gas-phase dissociative electron attachment e⁻ + SiCl2(NCMe) → SiCl2⁻ + MeCN, NCMe: acetonitrile by r2SCAN-D4//ωB97X-D3(BJ) (remark: not checked against measurements) → minimum energy thermochemically required for the reaction at 0 K -0.84 eV
clean NiSi(010) (Pnma setting, b the shortest axis), Si atom (bonded to 3 H and Cl, and to Si of the surface) of intact adsorbed SiH3Cl, coverage 0.89 × 10¹⁴ cm⁻² by r2SCAN+rVV10 (remark: the thin slab distorts; the surface is metastable, as it has a lower form; partly dissociated, with a bond stretched by over 18%; at best metastable, as a reacted form is lower) → smallest bond length d(Si–H) 1.48 Å, longest Si–H bond length 1.65 Å, Si–Cl bond length 2.48 Å, d(Si_ads–Si_surf) 2.34 Å, height z (z = 0 at the top heavy atom of the adsorbate-free surface) 1.8 Å
the reaction Al(CH3CH(CH2)CH3)2* + TaF5* → Al(CH3CH(CH2)CH3)2F* + TaF4* on Al-terminated Al3Ta(110) by optB88-vdW//rev-vdW-DF2 (remark: this method puts whole depositions too far uphill) → reaction energy for separately adsorbed reactants and products -0.78 eV
the aqueous conversion of [Sn(C3H4N2)(H2O)3]²⁺ (distorted seesaw, singlet, ligand bound by 1 ring N, protonated at ring N) to [Sn(C3H4N2)(H2O)4]²⁺ (square pyramidal, singlet, ligand bound by 1 ring N, protonated at ring N), balanced by liquid water; ligand, in any protonation state: imidazole by LC-ωPBE-D3(BJ)/SMD//B3LYP-D4 with no outer waters (remark: not checked against measurements) → ΔG°(25 °C) 15.0 kJ mol⁻¹
Al/Ir-terminated IrAl(110) with adsorbed PH3 by r2SCAN+rVV10//rev-vdW-DF2 (remark: the same calculation in rev-vdW-DF2 missed its lab check on binding energies) → ΔG_ads (harmonic approximation, 200 °C, 10 Pa) -0.88 eV, ΔG_ads (harmonic approximation, 300 °C, 10 Pa) -0.65 eV, ΔG_ads (harmonic approximation, 400 °C, 10 Pa) -0.42 eV
surface reaction CCHC(CC)CHCHCC_ads → CCHCCHCHCC_ads + C2_ads on Ru(0001) with an O precoverage of 7.9 × 10¹⁴ atoms/cm², cell cross-section 1.02 nm^2 by optB88-vdW//rev-vdW-DF2 (remark: the same calculation in rev-vdW-DF2 missed its lab check on clean surfaces' barriers; the layer rearranges into a higher form than its reference, and a lower one may exist) → intrinsic activation energy of the surface step, from the adsorbed reactant 1.54 eV, Ea of the reverse step, with the products adsorbed apart as the reference 0.68 eV, difference in gas-referenced transition-state energy between the covered and clean surfaces (covered − clean) 3.29 eV
amorphous In-Ga-Zn-O (In:Ga:Zn = 1:1:2), O atom (bonded to 1 In and 3 Zn; 3.73 Å from the defect) at interstitial H (charge +1; as a hydroxyl; nearest metals Zn at 2.3 Å, Zn at 2.5 Å, Ga at 2.5 Å, In at 2.9 Å and Ga at 3.0 Å) by r2SCAN meta-GGA (remark: not checked against measurements; a learned potential made the glass; without the cell's charged background, about 0.2 eV higher per unit of positive charge; with the core hole its sign may differ) → initial-state O 1s binding energy relative to the average for oxygen in the defect-free film -0.01 eV, change in the atom's initial-state O 1s binding energy on introducing the defect -0.10 eV
Si(OEt)4 adsorbed on α-cristobalite SiO2(101) with 2.4 OSiMe3 and 2.4 OH per nm², 0.61 intact molecules per nm² by RPBE-D3//r2SCAN+rVV10 (remark: not checked against measurements; one of several forms of this termination) → E_slab+ads − E_slab − E_ads,free -0.78 eV